DFT results

* amorphous HfO₂ with 6.7 OH/nm², reaction [C6H4FN]H* + Hf(NMe2)4 → [C6H4FN]Hf(NMe2)3* + HNMe2 (Hf(NMe2)4 = tetrakis(dimethylamido)hafnium) at a full inhibitor layer of FC6H4NH2 (bound by FC6H4NH2 + OH* → C6H5NF* + H2O; 3.3 per nm²), less one molecule per cell,, supercell area 1.19 nm², p_gas = 10 Pa: transition-state theory on HSE06-D3(BJ)//r²SCAN+rVV10 (remark: not checked against measurements; one patch of a glass that a learned potential made; with estimated vibrations) decadic logarithm of the rate coefficient in s⁻¹ for reaction out of the adsorbed state at 250 °C -0.6